{"compound": "LaPb3", "space_group": "Pm-3m", "method": "r2SCAN", "remark": "doubtful", "average DOS within approximately ±0.2 eV of the Fermi level [states/eV per atom]": 0.638, "mean carrier speed at the Fermi energy [10⁵ m/s]": 5.451}
{"compound": "AlCu", "space_group": "R-3m", "method": "LDA", "average DOS within approximately ±0.2 eV of the Fermi level [states/eV per atom]": 0.322, "mean carrier speed at the Fermi energy [10⁵ m/s]": 9.468}